clean (10-10) surface of wurtzite ZnO, surface Zn atom (bonded to 3 O, and to N of the adsorbate; level with the adsorbate-free surface's top heavy atom; one of 2 alike) beside the adsorbed product of the step ZrCp(NMe2)3 → Zr(C5H5)(NMe2)2* + NMe2*, θ = 0.75 nm⁻² / r²SCAN ΔSCF on r²SCAN+rVV10 geometries (remark: its lab check passed, but had no case like this; the product may have lower forms) / XPS chemical shift of Zn 2p3/2 from the substrate component: 0.63 eV / initial-state contribution to the substrate-referenced zinc 2p3/2 binding-energy shift: 0.83 eV / Zn 2p3/2 final-state shift vs. the substrate line: -0.20 eV
amorphous InGaZnO4 with 6.9 OH per nm², surface Zn atom (bonded to 4 O; 2.6 Å below the adsorbate-free surface's top heavy atom) beside the adsorbed product of the step O-Si(OEt)3* + H2O → O-Si(OH)(OEt)2* + EtOH (earlier: Si(OEt)4 binds at O-H and loses OEt as EtOH), coverage 0.86 per nm² / r²SCAN ΔSCF on r²SCAN+rVV10 geometries (remark: its lab check passed, but had no case like this; one small patch, and a learned potential made the glass; the surface is metastable, as it has a lower form; the product may have lower forms) / XPS chemical shift of Zn 2p3/2 from the substrate component: 0.09 eV / initial-state contribution to the substrate-referenced zinc 2p3/2 binding-energy shift: -0.07 eV / Zn 2p3/2 final-state shift vs. the substrate line: 0.16 eV